Computed values

PbGeCl₂F₂ [#8] by r2SCAN => hole Fröhlich coupling constant α 10.34, high-frequency dielectric constant ε∞ used in the polaron model 3.97, static dielectric constant used in the polaron calculation 43.1, average energy of the polar LO modes 26 meV